Calculated properties

a collision-limit estimate on r2SCAN-D4//PBE0-D3(BJ) predicts that the gas-phase reaction TiCl3(NH2) → TiCl3 + NH2 (remark: not checked against measurements) has a log10 of an upper bound on the high-pressure rate constant in s⁻¹ (200 °C) of -20.2, a log10 of an upper bound on the high-pressure rate constant in s⁻¹ (300 °C) of -13.7 and a log10 of an upper bound on the high-pressure rate constant in s⁻¹ (400 °C) of -9.1.
a collision-limit estimate on r2SCAN-D4//PBE0-D3(BJ) predicts that the gas-phase reaction GeMe2Cl2 → GeMe2Cl + Cl (remark: not checked against measurements) has a log10 of an upper bound on the high-pressure rate constant in s⁻¹ (200 °C) of -27.9, a log10 of an upper bound on the high-pressure rate constant in s⁻¹ (300 °C) of -20.0 and a log10 of an upper bound on the high-pressure rate constant in s⁻¹ (400 °C) of -14.5.
a collision-limit estimate on PBE0-D3(BJ) gives the gas-phase reaction MoF4(OH) → MoF3(OH) + F (remark: not checked against measurements) a log10 of an upper bound on the high-pressure rate constant in s⁻¹ (200 °C) of -27.6, a log10 of an upper bound on the high-pressure rate constant in s⁻¹ (300 °C) of -19.7 and a log10 of an upper bound on the high-pressure rate constant in s⁻¹ (400 °C) of -14.1.
a collision-limit estimate on ωB97M-V//PBE0-D3(BJ) gives the gas-phase reaction BaCp2 → BaCp + Cp (remark: not checked against measurements) a log10 of an upper bound on the high-pressure rate constant in s⁻¹ (200 °C) of -24.1, a log10 of an upper bound on the high-pressure rate constant in s⁻¹ (300 °C) of -16.7 and a log10 of an upper bound on the high-pressure rate constant in s⁻¹ (400 °C) of -11.5.
a collision-limit estimate on ωB97M-V//PBE0-D3(BJ) gives the gas-phase reaction MnF2 → MnF + F (remark: not checked against measurements) a log10 of an upper bound on the high-pressure rate constant in s⁻¹ (200 °C) of -42.9, a log10 of an upper bound on the high-pressure rate constant in s⁻¹ (300 °C) of -32.5 and a log10 of an upper bound on the high-pressure rate constant in s⁻¹ (400 °C) of -25.2.
a collision-limit estimate on PBE0-D3(BJ) gives the gas-phase reaction [Zn(NMe2)2]2 → 2 Zn(NMe2)2 (remark: not checked against measurements) a log10 of an upper bound on the high-pressure rate constant in s⁻¹ (200 °C) of 2.4, a log10 of an upper bound on the high-pressure rate constant in s⁻¹ (300 °C) of 5.3 and a log10 of an upper bound on the high-pressure rate constant in s⁻¹ (400 °C) of 7.2.
a collision-limit estimate on r2SCAN-D4//PBE0-D3(BJ) predicts that the gas-phase reaction Fe(CO)4(NMe3) → Fe(CO)3(NMe3) + CO (remark: not checked against measurements; a ground state's spin is unsure) has a log10 of an upper bound on the high-pressure rate constant in s⁻¹ (200 °C) of 3.9, a log10 of an upper bound on the high-pressure rate constant in s⁻¹ (300 °C) of 6.7 and a log10 of an upper bound on the high-pressure rate constant in s⁻¹ (400 °C) of 8.6.
a collision-limit estimate on PBE0-D3(BJ) gives the gas-phase reaction Si(NMe2)3(OiPr) → Si(NMe2)2(OiPr) + NMe2 (remark: not checked against measurements) a log10 of an upper bound on the high-pressure rate constant in s⁻¹ (200 °C) of -22.9, a log10 of an upper bound on the high-pressure rate constant in s⁻¹ (300 °C) of -15.3 and a log10 of an upper bound on the high-pressure rate constant in s⁻¹ (400 °C) of -10.0.
a collision-limit estimate on CCSD(T)//PBE0-D3(BJ) gives the gas-phase reaction GaCl(OiPr)2 → GaCl(OiPr) + OiPr (remark: not checked against measurements) a log10 of an upper bound on the high-pressure rate constant in s⁻¹ (200 °C) of -22.6, a log10 of an upper bound on the high-pressure rate constant in s⁻¹ (300 °C) of -15.2 and a log10 of an upper bound on the high-pressure rate constant in s⁻¹ (400 °C) of -9.9.
a collision-limit estimate on ωB97M(2)//PBE0-D3(BJ) predicts that the gas-phase reaction MoCl5(NMe2) → MoCl5 + NMe2 (remark: not checked against measurements) has a log10 of an upper bound on the high-pressure rate constant in s⁻¹ (200 °C) of 2.7, a log10 of an upper bound on the high-pressure rate constant in s⁻¹ (300 °C) of 5.6 and a log10 of an upper bound on the high-pressure rate constant in s⁻¹ (400 °C) of 7.7.
a collision-limit estimate on PBE0-D3(BJ) predicts that the gas-phase reaction InCl(NMe2)2 → InCl(NMe2) + NMe2 (remark: not checked against measurements; a structure keeps a stray imaginary mode) has a log10 of an upper bound on the high-pressure rate constant in s⁻¹ (200 °C) of -1.1, a log10 of an upper bound on the high-pressure rate constant in s⁻¹ (300 °C) of 2.7 and a log10 of an upper bound on the high-pressure rate constant in s⁻¹ (400 °C) of 5.4.
a collision-limit estimate on CCSD(T)//PBE0-D3(BJ) predicts that the gas-phase reaction [GaH]2 → 2 GaH (remark: not checked against measurements) has a log10 of an upper bound on the high-pressure rate constant in s⁻¹ (200 °C) of 3.5, a log10 of an upper bound on the high-pressure rate constant in s⁻¹ (300 °C) of 5.6 and a log10 of an upper bound on the high-pressure rate constant in s⁻¹ (400 °C) of 7.1.
a collision-limit estimate on r2SCAN-D4//PBE0-D3(BJ) predicts that the gas-phase reaction [TaCl5]2 → 2 TaCl5 (remark: not checked against measurements; at the collision or kT/h limit) has a log10 of an upper bound on the high-pressure rate constant in s⁻¹ (200 °C) of 13.0 and a log10 of an upper bound on the high-pressure rate constant in s⁻¹ (300 °C) of 13.1.
a collision-limit estimate on ωB97M-V//PBE0-D3(BJ) predicts that the gas-phase reaction Pt(C5Me5)Me3 → Pt(C5Me5)Me2 + Me (remark: not checked against measurements) has a log10 of an upper bound on the high-pressure rate constant in s⁻¹ (200 °C) of -4.9, a log10 of an upper bound on the high-pressure rate constant in s⁻¹ (300 °C) of -0.8 and a log10 of an upper bound on the high-pressure rate constant in s⁻¹ (400 °C) of 2.1.
a collision-limit estimate on CCSD(T)//PBE0-D3(BJ) gives the gas-phase reaction AlBr3(NCMe) → AlBr3 + MeCN (NCMe: acetonitrile) (remark: not checked against measurements) a log10 of an upper bound on the high-pressure rate constant in s⁻¹ (200 °C) of 5.2, a log10 of an upper bound on the high-pressure rate constant in s⁻¹ (300 °C) of 7.4 and a log10 of an upper bound on the high-pressure rate constant in s⁻¹ (400 °C) of 8.9.
a collision-limit estimate on ωB97M-V//PBE0-D3(BJ) gives the gas-phase reaction GaH3(C2H4) → GaH3 + C2H4 (remark: not checked against measurements; a ligand is only loosely held; at the collision or kT/h limit) a log10 of an upper bound on the high-pressure rate constant in s⁻¹ (400 °C) of 13.1.